Simulation summary

Formula	Space group	System	Method	Remark	Result	measured
Cl9 Cr2 Rb3	#194	Cr-site Re, 1 in 4	DFT (r2SCAN)	-	calculated largest gap near EF 0.618 eV; calculated energy separation between the highest filled and lowest empty states 0.546 eV	-
TiSiO4	C2	Ga substituting for Si, 1 in 6	DFT (r2SCAN)	doubtful: it includes the strain energy of another functional's geometry	ΔE_sub 5.95 eV	-
Al2 Nb1 O8 Ta1	#3	-	DFT-PBE	doubtful	hole effective mass mh* harmonically averaged over directions 1.872 m_e	-
Ge1 Pd2 Pt2 Si3	#6	-	DFT-PBEsol	-	formation energy per atom -0.64 eV per atom	-
Ca1 N1 Sr1	#10	(110) facet, 9.5 Å film	DFT-PBEsol	-	surface formation energy 0.59 J/m^2	-
As1 Ga1 Ni2	#31	(100) facet, 5.2 Å film	DFT-PBE	-	surface formation energy 1.24 J/m^2	-
Hg1 K4 P2	#166	(11-20) facet, 14.0 Å film	DFT-PBEsol	-	valence band maximum below the vacuum level 2.80 eV	-
ordered GeS0.5Se1.5	#5	Ge-site Ga (next to 2 S and 2 Se), 1 in 12	DFT-PBE	doubtful: the moment doesn't fit the electron count, so bands are partly filled on this k-mesh	calculated largest gap near EF 1.293 eV; calculated energy separation between the highest filled and lowest empty states 0.000 eV	-
Ge	#194	(0001) facet, 7.4 Å film	DFT-PBEsol	-	work function Φ 3.85 eV	Ge (Fd-3m): work function = 4.5 eV (contact potential)
In1 Sb1 Se2 Te1	-	freestanding sheet	hybrid DFT (HSE06)	doubtful	EA 4.32 eV	-
Mo6 W1	#12	(110) facet, 8.7 Å film	DFT (r2SCAN)	-	average DOS within approximately ±0.2 eV of the Fermi level 0.859 states/eV per atom	-
Gd1 Ge2 Y1	#38	-	PET-OMat-S (machine-learned potential)	-	formation energy per atom -0.87 eV per atom	-